Calculated properties

When Cu2ScGaO4 (P-3m1) is calculated with DFT-PBE, the single-crystal elastic constant C33 is 395.6 GPa and the single-crystal elastic constant C44 is 24.08 GPa.
We ran DFT-PBEsol on AlGa3P3As (R3m) (-4.5% biaxial strain in the (11-20) plane, other dimensions held) and found that its avg. NN distance rNN is 2.288 Å, its shortest As–X distance (X in the first shell) is 2.336 Å and its longest As bond length in the first coordination shell is 2.361 Å.
When Ti2HfBa3O9 (Pmm2) is calculated with DFT-PBE, the ΔHf is -3.18 eV atom⁻¹.
When HfZrTi2O8 (P422) (-3% uniaxial strain along [110]) is calculated with DFT-HSE06, the theoretical band gap Eg is 4.54 eV.
When a sheet of WMoSe4 (-1% biaxial strain in its plane) is calculated with DFT-PBE (remark: without LO-TO splitting), the highest-frequency Γ mode without LO–TO splitting is 336 cm^-1.
When NbYMn2O6 (Cc) is calculated with DFT-r2SCAN, the ΔHf is -2.75 eV atom⁻¹.
We ran r2SCAN+D3(BJ) on Hg6S3SeTe2 (P3m1) (remark: doubtful: it includes the strain energy of another functional's geometry) and found that its ΔHf is -0.16 eV atom⁻¹.
We ran DFT (LDA) on Al2PdSi2 (P-3m1) and found that its volume is 16.6 Å3/atom.
We ran DFT-PBEsol on tyrrellite (Co2CuSe4) and found that its density of states N(E) averaged over approximately EF ± 0.4 eV is 0.422 states/eV per atom.
We ran PBE+D3(BJ) on SnMgO2 (I4mm) and found that its theoretical band gap Eg is 1.88 eV.
We ran DFT-PBE on rutile-type CaBr2 (P42/mnm) (-1% uniaxial strain along [110]) and found that its conduction-band effective mass is 0.75 m_e.
We ran DFT-PBE on Ni2FeMn (P4/mmm) and found that its magnetic moment per atom is 1.88 μB/atom.